r2SCAN meta-GGA run on tetragonal Ba5Mg4Ga4 in No. 87 finished: Vzz(Mg) = 1.05 ×10²¹ V/m², (Vxx − Vyy)/Vzz at the Mg site = 0.21, magnitude of the Mg quadrupole coupling constant = 5.03 MHz, highest zero-field quadrupole resonance frequency of the Mg nuclei = 1.50 MHz, Vzz(Ga) = 3.37 ×10²¹ V/m², (Vxx − Vyy)/Vzz at the Ga site = 0.25
r2SCAN meta-GGA run on tetragonal La2YRh2 in No. 127 finished: Vzz(Rh) = -3.45 ×10²¹ V/m², (Vxx − Vyy)/Vzz at the Rh site = 0.58
r²SCAN+rVV10 run on triclinic C15H13N5O in No. 2 finished: Vzz(O) = -15.3 ×10²¹ V/m², (Vxx − Vyy)/Vzz at the O site = 0.07, magnitude of the O quadrupole coupling constant = 9.48 MHz, highest zero-field quadrupole resonance frequency of the O nuclei = 2.84 MHz
r2SCAN meta-GGA run on cubic Sr3Ni4In4 in No. 217 finished: Vzz(Sr) = -9.96 ×10²¹ V/m², (Vxx − Vyy)/Vzz at the Sr site = 0.00, magnitude of the Sr quadrupole coupling constant = 73.4 MHz, highest zero-field quadrupole resonance frequency of the Sr nuclei = 12.2 MHz, Vzz(Ni) = -0.42 ×10²¹ V/m², (Vxx − Vyy)/Vzz at the Ni site = 0.00
r2SCAN meta-GGA run on hexagonal ScRh6GeP3 in No. 174 finished: Vzz(Sc) = -0.62 ×10²¹ V/m², (Vxx − Vyy)/Vzz at the Sc site = 0.00, magnitude of the Sc quadrupole coupling constant = 3.31 MHz, highest zero-field quadrupole resonance frequency of the Sc nuclei = 0.710 MHz, Vzz(Ge) = -0.44 ×10²¹ V/m², (Vxx − Vyy)/Vzz at the Ge site = 0.00
r²SCAN+U run on orthorhombic CuZnPtO4 in No. 74 finished: Vzz(Cu) = -15.5 ×10²¹ V/m², (Vxx − Vyy)/Vzz at the Cu site = 0.03, magnitude of the Cu quadrupole coupling constant = 82.4 MHz, highest zero-field quadrupole resonance frequency of the Cu nuclei = 41.2 MHz, Vzz(Zn) = 0.74 ×10²¹ V/m², (Vxx − Vyy)/Vzz at the Zn site = 0.89
r2SCAN meta-GGA run on LaCoRh2Ga4 in R-3m finished: Vzz(La) = 4.27 ×10²¹ V/m², (Vxx − Vyy)/Vzz at the La site = 0.07, magnitude of the La quadrupole coupling constant = 21.3 MHz, highest zero-field quadrupole resonance frequency of the La nuclei = 4.56 MHz, Vzz(Co) = -1.24 ×10²¹ V/m², (Vxx − Vyy)/Vzz at the Co site = 0.10
r2SCAN meta-GGA run on cubic NiMn2S4 in No. 227 finished: Vzz(Ni) = 0.00 ×10²¹ V/m², Vzz(Mn) = 0.13 ×10²¹ V/m², (Vxx − Vyy)/Vzz at the Mn site = 0.00, magnitude of the Mn quadrupole coupling constant = 1.04 MHz, highest zero-field quadrupole resonance frequency of the Mn nuclei = 0.312 MHz, Vzz(S) = 1.21 ×10²¹ V/m²
r2SCAN meta-GGA run on rhombohedral LaMg3Cu8 in No. 160 finished: Vzz(La) = -2.52 ×10²¹ V/m², (Vxx − Vyy)/Vzz at the La site = 0.00, magnitude of the La quadrupole coupling constant = 12.6 MHz, highest zero-field quadrupole resonance frequency of the La nuclei = 2.69 MHz
r²SCAN+rVV10 run on C7H15F6N2O2P in P21 finished: Vzz(P) = 0.52 ×10²¹ V/m², (Vxx − Vyy)/Vzz at the P site = 0.66
r2SCAN meta-GGA run on rhombohedral Sc2Ir3Ge in No. 166 finished: Vzz(Sc) = -0.25 ×10²¹ V/m², (Vxx − Vyy)/Vzz at the Sc site = 0.00, magnitude of the Sc quadrupole coupling constant = 1.31 MHz, highest zero-field quadrupole resonance frequency of the Sc nuclei = 0.281 MHz, Vzz(Ge) = -7.66 ×10²¹ V/m², (Vxx − Vyy)/Vzz at the Ge site = 0.00
r2SCAN meta-GGA run on Mn3FeIr4 in Pmmm finished: Vzz(Fe) = -3.06 ×10²¹ V/m², (Vxx − Vyy)/Vzz at the Fe site = 0.74
r²SCAN+rVV10 run on monoclinic NaHgAlCl6 in No. 5 finished: Vzz(Na) = -0.66 ×10²¹ V/m², (Vxx − Vyy)/Vzz at the Na site = 0.78, magnitude of the Na quadrupole coupling constant = 1.65 MHz, highest zero-field quadrupole resonance frequency of the Na nuclei = 0.907 MHz, Vzz(Al) = -2.02 ×10²¹ V/m², (Vxx − Vyy)/Vzz at the Al site = 0.53
r2SCAN meta-GGA run on La3Mg2Ga in Cmmm finished: Vzz(Mg) = -0.11 ×10²¹ V/m², (Vxx − Vyy)/Vzz at the Mg site = 0.96, magnitude of the Mg quadrupole coupling constant = 0.548 MHz, highest zero-field quadrupole resonance frequency of the Mg nuclei = 0.146 MHz, Vzz(Ga) = 1.29 ×10²¹ V/m², (Vxx − Vyy)/Vzz at the Ga site = 0.62
r2SCAN meta-GGA run on VMnAs2 in P-3m1 finished: Vzz(V) = -2.76 ×10²¹ V/m², (Vxx − Vyy)/Vzz at the V site = 0.00, magnitude of the V quadrupole coupling constant = 3.46 MHz, highest zero-field quadrupole resonance frequency of the V nuclei = 0.742 MHz, Vzz(Mn) = -3.37 ×10²¹ V/m², (Vxx − Vyy)/Vzz at the Mn site = 0.00
r2SCAN meta-GGA run on tetragonal Sr2Pt3ZnSi4 in No. 115 finished: Vzz(Sr) = 2.58 ×10²¹ V/m², (Vxx − Vyy)/Vzz at the Sr site = 0.71, magnitude of the Sr quadrupole coupling constant = 19.0 MHz, highest zero-field quadrupole resonance frequency of the Sr nuclei = 3.04 MHz, Vzz(Zn) = -1.72 ×10²¹ V/m², (Vxx − Vyy)/Vzz at the Zn site = 0.00
r²SCAN+rVV10 run on Sr2I3Cl in C2/m finished: Vzz(Cl) = -1.11 ×10²¹ V/m², (Vxx − Vyy)/Vzz at the Cl site = 0.38, magnitude of the Cl quadrupole coupling constant = 2.18 MHz, highest zero-field quadrupole resonance frequency of the Cl nuclei = 1.12 MHz
r2SCAN meta-GGA run on trigonal TlCaIO6 in No. 163 finished: Vzz(Tl) = 19.3 ×10²¹ V/m², (Vxx − Vyy)/Vzz at the Tl site = 0.00, Vzz(Ca) = 0.31 ×10²¹ V/m², (Vxx − Vyy)/Vzz at the Ca site = 0.00, magnitude of the Ca quadrupole coupling constant = 0.309 MHz, highest zero-field quadrupole resonance frequency of the Ca nuclei = 0.066 MHz
r2SCAN meta-GGA run on orthorhombic LaTc2C2 in No. 70 finished: Vzz(La) = -3.63 ×10²¹ V/m², (Vxx − Vyy)/Vzz at the La site = 0.27, magnitude of the La quadrupole coupling constant = 18.1 MHz, highest zero-field quadrupole resonance frequency of the La nuclei = 3.84 MHz, Vzz(Tc) = 10.4 ×10²¹ V/m², (Vxx − Vyy)/Vzz at the Tc site = 0.42
r²SCAN+rVV10 run on Tl4InSbCl12 in P4/mmm finished: Vzz(Tl) = 1.81 ×10²¹ V/m², (Vxx − Vyy)/Vzz at the Tl site = 0.80, Vzz(In) = -1.84 ×10²¹ V/m², (Vxx − Vyy)/Vzz at the In site = 0.00, magnitude of the In quadrupole coupling constant = 34.4 MHz, highest zero-field quadrupole resonance frequency of the In nuclei = 5.73 MHz
r2SCAN meta-GGA run on tetragonal Y4Mg5 in No. 139 finished: Vzz(Y) = -3.33 ×10²¹ V/m², (Vxx − Vyy)/Vzz at the Y site = 0.66
r²SCAN+rVV10 run on triclinic Sn(IO3)4 in No. 2 finished: Vzz(Sn) = -5.68 ×10²¹ V/m², (Vxx − Vyy)/Vzz at the Sn site = 0.35
r2SCAN meta-GGA run on Pd2Pt9In in P4/mmm finished: Vzz(Pd) = -1.62 ×10²¹ V/m², (Vxx − Vyy)/Vzz at the Pd site = 0.00, magnitude of the Pd quadrupole coupling constant = 25.9 MHz, highest zero-field quadrupole resonance frequency of the Pd nuclei = 7.77 MHz, Vzz(In) = -0.81 ×10²¹ V/m², (Vxx − Vyy)/Vzz at the In site = 0.00
r2SCAN meta-GGA run on orthorhombic Sr3Zn2Si3 in No. 63 finished: Vzz(Zn) = 7.96 ×10²¹ V/m², (Vxx − Vyy)/Vzz at the Zn site = 0.11, magnitude of the Zn quadrupole coupling constant = 23.5 MHz, highest zero-field quadrupole resonance frequency of the Zn nuclei = 7.03 MHz